compound  symmetry  case  method  remark  result
beta-Si3N4  P63/m  C on N's site next to interstitial H, on the N site with 3 Si neighbours at a mean 1.74 Å, net spin 1 μB at charge -1 and 0 μB at charge -2, in a metastable form at charge -1  r2SCAN  one charge is never the lowest (negative U); the pair isn't bound at some charges; such values missed their lab check  energy released on relaxing charge state -1 from the equilibrium geometry of charge state -2 to its own 1.46 eV; energy released on relaxing charge state -2 from the equilibrium geometry of charge state -1 to its own 3.09 eV
amorphous In-Ga-Zn oxide (In:Ga:Zn = 1:3:6)  -  O atom (bonded to 4 Zn; 3.50 Å from the defect) at an O vacancy (charge +2; the missing O was bonded to 1 Ga and 2 Zn; nearest metals Zn at 1.8 Å, Ga at 2.4 Å, Zn at 2.5 Å, Zn at 2.7 Å and Ga at 2.8 Å)  r2SCAN  such values missed their lab check; a learned potential made the glass; includes a lasting rearrangement of the glass  ¹⁷O quadrupolar coupling constant C_Q -2.74 MHz; EFG asymmetry parameter η 0.46
gaseous Mo(iPrCp)2H2  -  name: dihydridobis(isopropylcyclopentadienyl)molybdenum  binary-encounter-Bethe (BEB) theory on G0W0 levels//ωB97X-D3(BJ)  not checked against measurements  total cross section for ionization by electron impact at 50 eV 48.8 Å²; total cross section for ionization by electron impact at 70 eV 50.7 Å²; total cross section for ionization by electron impact at 100 eV 48.6 Å²; total cross section for ionization by electron impact at 200 eV 37.9 Å²; total cross section for ionization by electron impact at 500 eV 21.9 Å²; total cross section for ionization by electron impact at 1000 eV 13.2 Å²
elementary step BH3* → BH2* + H* on I-covered Mo(110) with 6.2 preadsorbed I atoms per nm²  -  slab cell with a surface area of 1.12 nm²  harmonic transition-state theory on r2SCAN+rVV10//rev-vdW-DF2  the same calculation in rev-vdW-DF2 missed its lab check on clean surfaces' barriers; any barrier to entering the layer is left out  decadic logarithm of the reactive sticking coefficient at 300 °C in the absence of blocking by the layer 0.0
CoCp(CO)2 adsorbed on Si(111), with one Cl on each top Si atom  -  adsorbed without dissociation, 0.87/nm²  r2SCAN+rVV10  -  deformation energy of the surface 0.00 eV; energy cost of distorting the adsorbate from its free geometry to its adsorbed geometry 0.00 eV; interaction energy between the distorted adsorbate and distorted surface -0.43 eV; adsorption energy contribution from nonlocal vdW correlation -0.31 eV
free-standing (100) slab of antipolar orthorhombic (Pbca) ZrO2 with 6 cation layers  -  indices based on a 10.1 × 5.3 × 5.1 Å unit cell, F substituted for 2 O per 27 Å² on each face, 2 F per O removed  r2SCAN+rVV10  not checked against measurements; the bare film is only metastable  substitution energy per O replaced with 2 F, relative to the clean slab, with HF as reactant and H2O as by-product (negative if exothermic) -2.633 eV; ΔIP vs. bare film (bulk VBM reference, mean of both surfaces) 0.32 eV
amorphous In-Ga-Zn-O (In:Ga:Zn = 3:2:1)  -  O atom (bonded to 4 In; 2.48 Å from the defect) at an O vacancy (charge +2; the missing O was bonded to 4 In; nearest metals In at 2.2 Å, In at 2.4 Å, In at 2.5 Å, In at 2.5 Å and In at 3.0 Å)  r2SCAN  not checked against measurements; a learned potential made the glass; without the cell's charged background, about 0.2 eV higher per unit of positive charge; with the core hole its sign may differ  initial-state O 1s core-level binding energy shift relative to the O average in the defect-free film 0.86 eV; initial-state O 1s core-level shift (CLS) from the same atom's binding energy in the pristine structure 0.58 eV
O vacancy with 2 N in place of 2 O beside it near the interface of amorphous HfO2 on monolayer MoS2  -  a-HfO2 side of interface 1, d = 1.1 Å  HSE06+D3(BJ)  one site in one model  net spin moment of the cell at charge 0 0.00 μ_B
initially bare 4H-SiC(11-20) after adsorption of 0.9 HBr per nm²  -  1.07 nm² slab cell  r2SCAN+rVV10  -  mean Bader charge before modification of surface C bonded to 1 H of the added atoms -2.78 e; final-state mean Bader charge of surface carbon bonded to 1 added H -2.20 e; average initial length of the C–Si back bonds left unbroken by the modification, for surface C atoms that bond to 1 added H 1.799 Å; mean bond distance from surface C carrying 1 added H to its back-bonded Si neighbors, intact bonds, after modification 1.868 Å
reaction Rh(CH2CHCHCH2)(Cp)* → Rh(Cp)* + CH2CHCHCH2* on Rh(111) precovered with 10.2 O per nm²  -  slab cell with a surface area of 1.57 nm²  optB88-vdW//rev-vdW-DF2  the same calculation in rev-vdW-DF2 missed its lab check on clean surfaces' barriers; an adsorbate's ring lies on the surface, and has nearly left its metal; DFT didn't follow the whole path  barrier height from the adsorbed reactant to the transition state 0.76 eV
Cr-doped polar orthorhombic Hf0.5Zr0.5O2 (Pca2₁) with Cr on 18.8% of cation sites and charge-compensating vacancies on 4.69% of O sites  -  fully relaxed, one Hf13Zr13Cr6O61 SQS, uniform shift-across (SA) switching path through Pbcm, O passing through the cation planes  HSE06 on r2SCAN+rVV10 geometries  not checked against measurements; an electronic state is unsure  barrier height for polarization switching 224.0 meV per formula unit
Ru  P63/mmc  Si-N pair (Si on Ru's site and interstitial N), 96-site supercell, 3.39 Å apart, sharing 3 host neighbours, N beside 6 Ru  PBEsol on rescaled r2SCAN geometries  not checked against measurements; the interaction reaches far, so further shells and periodic images may matter  binding energy Eb (positive values indicate an attractive interaction) 0.136 eV
amorphous InGaZnO4 slab bearing 6.9 OH per square nanometer of surface  -  band of the Si-O stretch of O bonded to Ga and Si (mixed with the Ga-O stretch of O bonded to Ga and Si; one mode per cell) at the reacting site after the step O-H* + SiH3(NiPr2) → O-SiH3* + HNiPr2, 1.2 nm² per periodic cell  rev-vdW-DF2  such values missed their lab check in r2SCAN+rVV10; one small patch, and a learned potential made the glass; the product may have lower forms  harmonic frequency ω 968 cm-1
clean (0001) face of AlN in the (2×2) aluminum-adatom phase  -  reaction SiH2Cl2(g) → SiH2Cl* + Cl* (dissociative adsorption; SiH2Cl goes to the Al rest atom and Cl to the Al adatom) at an adatom and the nearest rest atom (bare Al and bare Al), A_cell = 1.00 nm²  r2SCAN+rVV10  not checked against measurements; other bonds change too; the product isn't quite the equation's  reaction energy ΔE (separated reactants → product) -3.50 eV
pristine Pt(111)  -  ordered monolayer of the phosphonic acid C4H11O3P (R-PO(OH)2 → RPO3H* + ½ H2, R = butyl)  r2SCAN+rVV10 on rev-vdW-DF2 geometries  not checked against measurements; a small difference, which magnifies errors  ΔE per added molecule (3.75 → 4.28 molecules/nm², ΔE < 0 favorable) -0.9 eV
a-Ga-Zn-O (cation ratio Ga:Zn = 1:1)  -  O atom (neighbours Ga at 1.83 Å (which has 4 O), Zn at 1.94 Å (4 O), Zn at 2.01 Å (5 O); 1.5 Å from the defect) at an O vacancy (charge +2; the missing O was bonded to 4 Zn; nearest metals Zn at 1.8 Å, Zn at 2.1 Å, Zn at 2.4 Å, Zn at 2.5 Å and Ga at 3.0 Å), 1 eV smearing, energy calibration from the experimental ZnO peak position  r2SCAN with a full core hole  such values missed their lab check; a learned potential made the glass  O K-edge absorption onset at a cross section of 0.25 Mb 531.85 eV; center of gravity of the O K-edge absorption from 528 to 548 eV 538.68 eV; oxygen K-edge absorption peak energy (1st of 4 peaks) 534.9 eV; O K-edge absorption peak energy (2nd of 4 peaks) 537.0 eV; position of the 3rd of 4 oxygen K-edge X-ray absorption peaks 542.8 eV; energy position of peak 4 of 4 in the O K-edge X-ray absorption near-edge structure 545.8 eV